First-principles data

## a 3-atom Ir cluster on monolayer WS2, lowest form found, unreacted with the surface
PBEsol results
remark: the same calculation in r2SCAN+rVV10 missed its lab check; rests on an intact structure that is metastable against reacting with the surface
energy to remove one atom from the cluster as an isolated adatom: 2.59 eV

## 4-atom Rh cluster on the bare ZrN(100) surface, putative global minimum, unreacted with the surface
r2SCAN+rVV10 results
remark: this method missed its lab check; the program warned about an electronic state
energy to remove one atom from the cluster as an isolated adatom: 0.50 eV

## 4-atom Cu cluster supported on α-cristobalite SiO2(101) with a single-silanol density of 4.9 nm⁻², putative global minimum, unreacted with the surface
rev-vdW-DF2 results
remark: the same calculation in r2SCAN+rVV10 missed its lab check; may include a change of the surface itself; the flat form isn't level
energy to remove one atom from the cluster as an isolated adatom: 2.11 eV

## 5-atom Co nanocluster on adsorbate-free beta-Si3N4(0001), putative global minimum, unreacted with the surface
PBEsol results
remark: the same calculation in r2SCAN+rVV10 missed its lab check; an atom lies within the surface; the surface is metastable, as it has a lower form
energy to remove one atom from the cluster as an isolated adatom: -0.66 eV

## adsorbed zinc cluster of 6 atoms on the clean Ti-terminated TiN(111) surface, putative global minimum, unreacted with the surface
PBEsol results
remark: the same calculation in r2SCAN+rVV10 missed its lab check; includes a change of the slab's own moment; a larger cell may hold a lower, longer shape; the slab's magnetism may be an artefact
energy to remove one atom from the cluster as an isolated adatom: 0.42 eV

## supported Mo_6 cluster on the θ-TaN(0001) surface with a complete NH layer in the next N positions, putative global minimum, unreacted with the surface
r2SCAN+rVV10 results
remark: this method missed its lab check; a much lower form may have been missed; a larger cell may hold a lower, longer shape; rests on an intact structure that is metastable against reacting with the surface; the program warned about an electronic state; the slab's magnetism may be an artefact; an idealized termination
energy to remove one atom from the cluster as an isolated adatom: 1.52 eV

## Mn_6 on 2D hexagonal BN (monolayer), putative global minimum, unreacted with the surface
PBEsol results
remark: the same calculation in r2SCAN+rVV10 missed its lab check; the program warned about an electronic state; a cluster changed between flat and heaped in this method
energy to remove one atom from the cluster as an isolated adatom: 2.94 eV

## a 4-atom Ti cluster on bare tetragonal W2N(001), of the β-Mo2N type, lowest form found, unreacted with the surface
r2SCAN+rVV10 results
remark: this method missed its lab check; rests on an intact structure that is metastable against reacting with the surface; the program warned about an electronic state; the slab's magnetism may be an artefact; the surface is metastable, as it has a lower form
energy to remove one atom from the cluster as an isolated adatom: 1.14 eV

## Mo cluster with 5 atoms on Rh(111), putative global minimum, unreacted with the surface
PBEsol results
remark: the same calculation in r2SCAN+rVV10 missed its lab check; rests on an intact structure that is metastable against reacting with the surface
energy to remove one atom from the cluster as an isolated adatom: 0.62 eV

## a 6-atom Fe cluster on monolayer MoS2, lowest form found, unreacted with the surface
PBEsol results
remark: the same calculation in r2SCAN+rVV10 missed its lab check; rests on an intact structure that is metastable against reacting with the surface
energy to remove one atom from the cluster as an isolated adatom: 1.27 eV
energy to split into supported clusters of 4 and 2 atoms: 1.74 eV
energy to split into supported clusters of 3 and 3 atoms: 2.66 eV

## 4-atom ruthenium cluster supported on clean CoSi2(111) with Si-Co-Si trilayer termination, putative global minimum, unreacted with the surface
r2SCAN+rVV10 results
remark: this method missed its lab check; rests on an intact structure that is metastable against reacting with the surface; the flat form isn't level
energy to remove one atom from the cluster as an isolated adatom: 0.12 eV
energy to split into supported clusters of 2 and 2 atoms: 2.07 eV

## Cu_3 supported on non-terminated Si(100) with a p(2×2) buckled-dimer structure, putative global minimum, unreacted with the surface
r2SCAN+rVV10 results
remark: this method missed its lab check; may include a change of the surface itself; an atom lies within the surface
energy to remove one atom from the cluster as an isolated adatom: 0.44 eV

## Ir cluster with 4 atoms on Cu(100), putative global minimum, unreacted with the surface
RPBE results
remark: the same calculation in r2SCAN+rVV10 missed its lab check; a larger cell may hold a lower, longer shape; rests on an intact structure that is metastable against reacting with the surface
energy to remove one atom from the cluster as an isolated adatom: 1.16 eV

## a 5-atom Au cluster on Mo(110), lowest form found, unreacted with the surface
RPBE results
remark: the same calculation in r2SCAN+rVV10 missed its lab check; a larger cell may hold a lower, longer shape
energy to remove one atom from the cluster as an isolated adatom: 0.05 eV

## a 6-atom Al cluster on bare MgO(100), lowest form found, unreacted with the surface
r2SCAN+rVV10 results
remark: this method missed its lab check; the program warned about an electronic state
energy to remove one atom from the cluster as an isolated adatom: 1.29 eV

## W_6 cluster on hydroxylated α-Al2O3(0001) with 15.3 bridging OH groups per nm², putative global minimum, unreacted with the surface
PBEsol results
remark: the same calculation in r2SCAN+rVV10 missed its lab check; may include a change of the surface itself; rests on an intact structure that is metastable against reacting with the surface
energy to remove one atom from the cluster as an isolated adatom: 5.50 eV

## 3-atom Mn cluster on the bare AlN(10-10) surface, putative global minimum, unreacted with the surface
r2SCAN+rVV10 results
remark: this method missed its lab check; the program warned about an electronic state; the flat form isn't level
energy to remove one atom from the cluster as an isolated adatom: 0.01 eV

## cluster of 5 Mo atoms on the bare (010) surface of α-MoO3, putative global minimum, unreacted with the surface
r2SCAN+rVV10 results
remark: this method missed its lab check; an atom lies within the surface; a larger cell may hold a lower, longer shape; the program warned about an electronic state
energy to remove one atom from the cluster as an isolated adatom: -0.02 eV

## a 5-atom Sb cluster on W(110), lowest form found, unreacted with the surface
PBEsol results
remark: the same calculation in r2SCAN+rVV10 missed its lab check; a larger cell may hold a lower, longer shape
energy to remove one atom from the cluster as an isolated adatom: -0.06 eV

## 5-atom Cu cluster on the bare GaAs(110) surface, putative global minimum, unreacted with the surface
r2SCAN+rVV10 results
remark: this method missed its lab check; an atom lies within the surface; may include a change of the surface itself; rests on an intact structure that is metastable against reacting with the surface
energy to remove one atom from the cluster as an isolated adatom: 0.82 eV

## Ir cluster with 6 atoms on Ti(0001), putative global minimum, unreacted with the surface
PBEsol results
remark: the same calculation in r2SCAN+rVV10 missed its lab check; includes a change of the slab's own moment; a larger cell may hold a lower, longer shape; the program warned about an electronic state; the slab's magnetism may be an artefact
energy to remove one atom from the cluster as an isolated adatom: -0.03 eV

## 6-atom Sb nanocluster on adsorbate-free beta-Mo2N(001), putative global minimum, unreacted with the surface
PBEsol results
remark: the same calculation in r2SCAN+rVV10 missed its lab check; a much lower form may have been missed
energy to remove one atom from the cluster as an isolated adatom: 0.80 eV

## a 4-atom Ru cluster on bare TiC(100), lowest form found, unreacted with the surface
RPBE results
remark: the same calculation in r2SCAN+rVV10 missed its lab check; a much lower form may have been missed; rests on an intact structure that is metastable against reacting with the surface
energy to remove one atom from the cluster as an isolated adatom: 2.33 eV

## cluster of 6 Mo atoms on a single layer of 1T-SnS2, putative global minimum, unreacted with the surface
rev-vdW-DF2 results
remark: the same calculation in r2SCAN+rVV10 missed its lab check; a much lower form may have been missed; a larger cell may hold a lower, longer shape; rests on an intact structure that is metastable against reacting with the surface; the program warned about an electronic state; a cluster reacted with the surface in this method; the flat form isn't level
energy to remove one atom from the cluster as an isolated adatom: 1.02 eV